When the point defect Ca_Ba in double perovskite barium indium tantalate (12.5% Ca) is calculated with GW (G₀W₀@PBEsol), the calculated widest band gap in the vicinity of the Fermi level is 5.870 eV and the calculated energy gap between occupied and unoccupied states is 5.870 eV.

When B substituting for N (next to 3 Ta and 3 V) in Ta2NbVN4 [P-6m2] (1 in 16) is calculated with HSE06 (remark: doubtful), the total magnetization of the cell is 0.500 μ_B and the largest local spin magnetic moment μ_spin is 1.250 μ_B.

We ran r²SCAN on GaMoO4F [P4/nmm, no. 129] and found that its lattice parameter along the a axis is 6.785 Å, its unit-cell edge length c is 3.986 Å, its mass density is 4.501 g cm⁻³, its avg. NN distance rNN is 1.815 Å and its smallest interatomic separation is 1.764 Å.

When La2ZnO4 [P-1] is calculated with rVV10, the calculated widest band gap in the vicinity of the Fermi level is 2.889 eV and the calculated energy gap between occupied and unoccupied states is 2.889 eV.

We ran PBEsol on WMo5N6 [R32, no. 155] and found that its DOS within ~0.4 eV of EF is 0.543 states/eV per atom.

We ran r2SCAN+D4 on the (010) surface of Cs2Cd2OSe2 [C2/m] (6.5 Å film) and found that its surface formation energy is 0.45 J/m².

We ran MACE-MPA-0 (machine-learned potential) on the point defect S_P (site 3 of 7) in In4GaAl2P7 [Imm2, no. 44] (1 in 14) and found that its substitution energy E_sub is -0.26 eV.

When Zr5Al3(1 0 1) surface [I4/mcm, no. 140] (7.2 Å film) is calculated with HSE06 (remark: doubtful: it includes the strain energy of another functional's geometry), the surface formation energy is 1.80 J/m².